| formula | space group | system | theory | remark | net spin magnetic moment per cell [μB] | largest local spin magnetic moment μ_spin [μB] |
|---|---|---|---|---|---|---|
| ScSH | P-6m2 | Cd substituting for Sc, 1 in 8 | DFT-PBEsol | doubtful | 0.155 | 0.018 |
| V3GaO8 | P1 | Se substituting for O (Se_O) (site 6 of 8), on 1 of 24 sublattice sites | DFT-PBEsol | - | 6 | 0.911 |
| CuInW2O8 | P2 | N substituting for O (NO) (site 3 of 4), on 1 of 16 sublattice sites | HLE17 | - | 1 | 0.402 |
| InSn2Br5 | Fmmm | Pb substituting for In (PbIn), on 1 of 4 sublattice sites | WC | doubtful: the moment doesn't fit the electron count, so bands are partly filled on this k-mesh | 0.521 | 0.107 |
| InGa2TeSe2 | P3m1 | P substituting for Te (PTe) (site 2 of 2), on 1 of 8 sublattice sites | r2SCAN+D3(BJ) | doubtful: the moment doesn't fit the electron count, so bands are partly filled on this k-mesh | 0.565 | 0.084 |
| InAl2NP2 | Imm2 | Cd substituting for In, 1 in 5 | DFT-HSE06 | doubtful | 0.500 | 0.062 |
| RuCo2Ag | P3m1 | neutral N interstitial (N_i), supercell of 36 atoms | DFT-HSE06 | - | 43.7 | 2.200 |
| AlB4N5 | I-4 | Hg substituting for Al (HgAl), on 1 of 4 sublattice sites | DFT-r2SCAN | - | 1 | 0.152 |